DFT results

titanium niobium oxide (TiNbO$_4$) (space group Cmmm), biaxial ε$_∥$ = +3%, (001) plane by GGA-PBEsol → N(E) within ~0.2 eV of E$_F$ 0.482 states/eV per atom, E$_{strained}$ − E$_{unstrained}$ 22.03 meV atom⁻¹, mean in-plane normal stress in the tension-positive convention 10.64 GPa
WAl2 (space group Fm-3m) by r²SCAN → N(E) within ~0.2 eV of E$_F$ 1.007 states/eV per atom, Fermi velocity averaged over the Fermi surface 4.197 10⁵ m/s
hexagonal BiNbTe4 (space group P-6m2, no. 187) by LDA → N(E) within ~0.2 eV of E$_F$ 0.862 states/eV per atom
Ti$_2$CN (space group R$\bar{3}$m) by r²SCAN → N(E) within ~0.2 eV of E$_F$ 0.318 states/eV per atom, Fermi velocity averaged over the Fermi surface 6.195 10⁵ m/s
VTaSi4 (space group C2/m) by AM05 (remark: doubtful: the average over energy may be far from the value at the Fermi level itself, and can even change the other way) → N(E) within ~0.2 eV of E$_F$ 0.336 states/eV per atom
TlSbGe$_2$N$_4$ (space group I$\bar{4}$), using the TlYGe$_2$N$_4$ cell parameters by GGA-PBEsol → N(E) within ~0.2 eV of E$_F$ 0.467 states/eV per atom
NaAlZr2O6 (space group P4/mmm) by GGA-PBEsol (remark: doubtful) → N(E) within ~0.2 eV of E$_F$ 0.081 states/eV per atom
CoAs2 (space group Pnnm), +1% uniaxial strain along [100] by GGA-PBE → N(E) within ~0.2 eV of E$_F$ 0.343 states/eV per atom, E$_{strained}$ − E$_{unstrained}$ 0.811 meV atom⁻¹, uniaxial tensile stress (negative in compression) 1.729 GPa